Computed values

## GaAlCuAgTe₄ (I4̄)
DFT (LDA) results
bulk modulus: 57 GPa

## 4H-copper (P6₃/mmc)
DFT-r2SCAN results
remark: without LO-TO splitting
highest zone-center phonon: 259 cm⁻¹

## Ba4Zn4SiGePb2 (Imm2)
optB88-vdW results
density of states within about 0.4 eV of the Fermi level: 0.404 states/eV per atom

## Sn₂Si₅C (Cmm2)
DFT-PBEsol results
volume: 20.2 Å³ per atom

## Al₆InP₇ (R3m)
DFT-HSE06 results
calculated band gap: 1.69 eV

## Cd₂InZnSr (C2)
OFR2 results
volume: 24.3 Å³ per atom

## AgInGeS4 (I-4)
DFT-PBEsol results
lattice constant a: 5.777 Å
lattice constant c: 10.01 Å
density: 4.210 g/cm³
mean distance to the nearest neighbour: 2.305 Å
mean distance from S to its 3 nearest neighbours: 2.403 Å

## AlZn₂SrSi (I4mm)
DFT-HSE06 results
calculated band gap: 0.00 eV

## B3 beryllium sulfide
MACE-MPA-0+D3(BJ) (machine-learned potential) results
volume: 13.9 Å³ per atom

## Ti₄CSb₂N (P3̄m1)
DFT-PBEsol results
formation energy: -0.99 eV per atom

## Mg2Zn3Se5 (R3m), on the lattice of Mg2Zn3S5
DFT-PBEsol results
remark: without LO-TO splitting
highest zone-center phonon: 395 cm⁻¹

## Al₂Ga₅P₃Sb₄ (R3m), -1.5% biaxial strain in the (0001) plane
DFT-PBEsol results
lowest optical phonon at the zone centre (negative if imaginary): 28.56 cm⁻¹

## AlAgMg₂ (P6₃/mmc)
PET-OMat-S (machine-learned potential) results
lowest optical phonon at the zone centre (negative if imaginary): 62.69 cm⁻¹

## Ga7P2As2Sb3 (R3m), on the lattice of In7P2As2Sb3
DFT-HSE06 results
calculated band gap: 0.00 eV

## MoHf₂Ta₂P₅ (P6̄m2)
DFT-HSE06 results
calculated band gap: 0.00 eV

## Sn₂Mn₂Sr (I4/mmm)
DFT-r2SCAN results
remark: without LO-TO splitting
highest zone-center phonon: 202 cm⁻¹